## Y₆IrO₁₂ in R-3, #148
PBEsol+U results
highest polar longitudinal frequency: 655 cm-1